Calculated properties

[an independent-particle absorption spectrum (r2SCAN+rVV10, shifted to HSE06's gap)] cesium niobium sulfide CsNbS3 in P63mc: threshold energy hν for an absorption coefficient of 1 per micron = 1.68 eV, ε∞ (IPA) = 6.80, polarization anisotropy of the absorption onset = 0.22 eV, calculated absorption onset offset E_onset − Eg = 0.57 eV
[an independent-particle absorption spectrum (r2SCAN, shifted to HSE06's gap)] barium copper zinc antimonide Ba3CuZnSb3 in P-6 (remark: by direct transitions alone, 0.87 eV above the indirect gap): threshold energy hν for an absorption coefficient of 1 per micron = 1.41 eV
[r2SCAN with independent particles and HSE06's gap, where absorption reaches 1 per μm] LiSr2ReO6 in I4/m: threshold energy hν for an absorption coefficient of 1 per micron = 3.64 eV
[r2SCAN+rVV10 with independent particles and r2SCAN+rVV10's gap, where absorption reaches 1 per μm] I2NbSe2 in C2/m (remark: by direct transitions alone, 0.19 eV above the indirect gap): threshold energy hν for an absorption coefficient of 1 per micron = 1.49 eV
[r2SCAN with independent particles and G0W0's gap, where absorption reaches 1 per μm] As8O11 in P1 (remark: by direct transitions alone, 0.25 eV above the indirect gap): threshold energy hν for an absorption coefficient of 1 per micron = 3.79 eV
[r2SCAN+rVV10 with independent particles and HSE06's gap, where absorption reaches 1 per μm] TlAgTe in Pnma, gap: HSE06, wavelength: 589, thickness: 500 (remark: by direct transitions alone, 0.23 eV above the indirect gap): threshold energy hν for an absorption coefficient of 1 per micron = 1.31 eV
[r2SCAN+rVV10 with independent particles and r2SCAN+rVV10's gap, where absorption reaches 1 per μm] zinc telluride Zn3Te4 in C2 (remark: by direct transitions alone, 0.62 eV above the indirect gap): threshold energy hν for an absorption coefficient of 1 per micron = 1.76 eV
[r2SCAN+rVV10 with independent particles and HSE06's gap, where absorption reaches 1 per μm] In3Ta3O6(BO3)2 in P-62m (remark: by direct transitions alone, 0.79 eV above the indirect gap): threshold energy hν for an absorption coefficient of 1 per micron = 2.97 eV
[an independent-particle absorption spectrum (r2SCAN, shifted to HSE06's gap)] Cl2IK in R-3m (remark: by direct transitions alone, 0.33 eV above the indirect gap): threshold energy hν for an absorption coefficient of 1 per micron = 3.53 eV
[r2SCAN+rVV10 with independent particles and HSE06's gap, where absorption reaches 1 per μm] Br2MgSeSn in Cmcm (remark: by direct transitions alone, 0.08 eV above the indirect gap): threshold energy hν for an absorption coefficient of 1 per micron = 3.18 eV
[an independent-particle absorption spectrum (r2SCAN+D4, shifted to HSE06's gap)] WOCl3 in Imm2: threshold energy hν for an absorption coefficient of 1 per micron = 1.61 eV, ε∞ (IPA) = 5.57, long-wavelength birefringence in the independent-particle approximation = 0.510, n(0) (IPA) = 2.36, calculated absorption onset offset E_onset − Eg = 0.17 eV
[r2SCAN+rVV10 with independent particles and HSE06's gap, where absorption reaches 1 per μm] cesium tin iodide Cs2SnI4 in I4/mmm: threshold energy hν for an absorption coefficient of 1 per micron = 1.17 eV
[r2SCAN+rVV10 with independent particles and r2SCAN+rVV10's gap, where absorption reaches 1 per μm] cesium gold arsenide Cs3Au3As2 in R-3m (remark: by direct transitions alone, 0.14 eV above the indirect gap): threshold energy hν for an absorption coefficient of 1 per micron = 1.69 eV
[r2SCAN+rVV10 with independent particles and HSE06's gap, where absorption reaches 1 per μm] Br2O2U in Cmmm (remark: by direct transitions alone, 0.23 eV above the indirect gap): threshold energy hν for an absorption coefficient of 1 per micron = 3.21 eV
[r2SCAN with independent particles and HSE06's gap, where absorption reaches 1 per μm] AsCsMoO6 in P43 (remark: by direct transitions alone, 0.12 eV above the indirect gap): threshold energy hν for an absorption coefficient of 1 per micron = 3.44 eV
[r2SCAN with independent particles and HSE06's gap, where absorption reaches 1 per μm] Sr4Al6O12Te in I-43m: threshold energy hν for an absorption coefficient of 1 per micron = 3.79 eV
[an independent-particle absorption spectrum (r2SCAN+D4, shifted to HSE06's gap)] W2O5Cl2 in C2/m (remark: by direct transitions alone, 0.14 eV above the indirect gap): threshold energy hν for an absorption coefficient of 1 per micron = 3.36 eV
[r2SCAN with independent particles and HSE06's gap, where absorption reaches 1 per μm] Ge2Hg2O5 in C2 (remark: by direct transitions alone, 0.28 eV above the indirect gap): threshold energy hν for an absorption coefficient of 1 per micron = 3.97 eV
[r2SCAN with independent particles and HSE06's gap, where absorption reaches 1 per μm] B2Lu2Na2O10Te in P21/c (remark: 0.45 eV above the gap): threshold energy hν for an absorption coefficient of 1 per micron = 5.48 eV
[r2SCAN+rVV10 with independent particles and HSE06's gap, where absorption reaches 1 per μm] Si6ICl2 in C2/m (remark: by direct transitions alone, 0.79 eV above the indirect gap): threshold energy hν for an absorption coefficient of 1 per micron = 2.45 eV
[r2SCAN+rVV10 with independent particles and r2SCAN+rVV10's gap, where absorption reaches 1 per μm] CdAl2SnSb4 in I-42m (remark: by direct transitions alone, 0.33 eV above the indirect gap): threshold energy hν for an absorption coefficient of 1 per micron = 1.05 eV
[r2SCAN+rVV10 with independent particles and HSE06's gap, where absorption reaches 1 per μm] cesium palladium carbide Cs2PdC2 in P-3m1 (remark: by direct transitions alone, 0.07 eV above the indirect gap): threshold energy hν for an absorption coefficient of 1 per micron = 2.65 eV
[r2SCAN+rVV10 with independent particles and r2SCAN+rVV10's gap, where absorption reaches 1 per μm] vacancy-ordered double perovskite Br6Cs2Te (remark: by direct transitions alone, 0.28 eV above the indirect gap): threshold energy hν for an absorption coefficient of 1 per micron = 2.38 eV
[an independent-particle absorption spectrum (r2SCAN+rVV10, shifted to HSE06's gap)] ordered NbSI0.5Br0.5 in Imm2: threshold energy hν for an absorption coefficient of 1 per micron = 0.92 eV, ε∞ (IPA) = 9.19, polarization anisotropy of the absorption onset = 0.44 eV, calculated absorption onset offset E_onset − Eg = 0.00 eV